crystal & space group & system & experiment & functional & remark & result \\
\hline
Ca3CuAg2 & P4/mmm & - & - & HSE & - & calculated energy band gap 0.0 eV \\
Ba2PdPtGe6 & Amm2 & - & - & r²SCAN & - & K0 79 GPa \\
Nb6PtSn & Pm-3 & - & - & r²SCAN & - & mean atomic volume 18 Å^3/atom \\
Sc4CN & P2/m & - & - & r²SCAN & - & lattice parameter a 5.598 Å; lattice parameter b 3.251 Å; unit-cell edge length c 5.649 Å; density 3.367 g/cm3; average nearest-neighbour interatomic distance 2.238 Å; β angle of the conventional unit cell 99.01 ° \\
NiSnF6 & R-3 & - & - & GGA-PBEsol & without LO-TO splitting & highest optical phonon frequency at Γ 575 cm^-1 \\
Pt2TeSSe2 & C2/m & - & - & LDA & doubtful: it includes the strain energy of another functional's geometry & E_form -0.4 eV per atom \\
Y2SeSTe & Imm2 & - & - & r²SCAN & - & mean atomic volume 31 Å^3/atom \\
TiAg4Al & Cmmm & - & - & r²SCAN & - & mean atomic volume 17 Å^3/atom \\
Mg6SiAl & P4/mmm & - & - & r²SCAN+SOC & - & calculated energy band gap 0.0 eV \\
MgZn4SSe4 & R3m & at 4.5 GPa & - & r²SCAN & - & lattice parameter a 3.917 Å; unit-cell edge length c 48.26 Å; density 4.924 g/cm3; average nearest-neighbour interatomic distance 2.381 Å; minimum first-shell coordination distance d_min of Zn 2.290 Å; largest Zn–ligand distance in the first coordination shell 2.411 Å \\
TaNbCTe2 & C2/m & - & - & r²SCAN & doubtful: it includes the strain energy of another functional's geometry & E_form -0.6 eV per atom \\
W3Mo & P4/mmm & - & - & HSE & - & calculated energy band gap 0.0 eV \\
RbZnP & P-6m2 & - & - & GGA-PBEsol & - & elastic modulus C13 8.93 GPa; elastic modulus C33 57.43 GPa; elastic modulus C44 15.81 GPa; VRH Poisson's ratio 0.223; polycrystalline longitudinal sound velocity 4.362 km s⁻¹; isotropic aggregate VS 2.605 km s⁻¹ \\
PbAg2Se2 & P-3m1 & - & - & HSE & - & calculated minimum direct band gap 1.091 eV \\
CaAl2S4 & Cccm & - & - & GGA-PBEsol & - & K0 44 GPa \\
Li3As & P63/mmc & - & formation enthalpy -340 kJ/mol & PET-OMat-S (machine-learned potential) & - & E_form -0.7 eV per atom \\
Sc2BiSe & R-3m & on the lattice of In2BiSe & - & HSE & - & electronic DOS in a window of about ±0.2 eV centered on the Fermi energy 0.520 states/eV per atom; mean Fermi speed 4.439 10⁵ m/s \\
HfCuIn & P63/mmc & - & - & r²SCAN+SOC & - & electronic DOS in a window of about ±0.2 eV centered on the Fermi energy 0.707 states/eV per atom \\
PdAu3 & I4/mmm & - & - & MACE-MPA-0 (machine-learned potential) & - & frequency of the lowest Γ-point optical mode (negative values denote imaginary frequencies) 83.87 cm^-1 \\
Cs3VO4 & Imm2 & - & - & SG4 & - & calculated energy band gap 3.7 eV \\
LaAlSe2 & Pmn21 & - & - & GGA-PBEsol & - & hole eff. mass (directional harmonic avg.) 0.350 m₀; modulus of rigidity (Hill average) 40.44 GPa; modulus of elasticity (Hill average) 99.98 GPa; VRH Poisson's ratio 0.236; polycrystalline longitudinal sound velocity 4.513 km s⁻¹ \\
PbRuTeO6 & P312 & at 2.5 GPa & - & LDA & - & max. atomic spin moment ms 1.037 μ_B \\
MgCuIn & F-43m & - & - & LDA & - & electronic DOS in a window of about ±0.2 eV centered on the Fermi energy 0.383 states/eV per atom; mean Fermi speed 10.96 10⁵ m/s; modulus of rigidity (Hill average) 28.67 GPa; modulus of elasticity (Hill average) 75.86 GPa; elastic modulus C11 114.6 GPa; elastic modulus C12 49.89 GPa \\
Ca3NBi & P63/mmc & - & - & GGA-PBEsol & - & frequency of the lowest Γ-point optical mode (negative values denote imaginary frequencies) 50.42 cm^-1 \\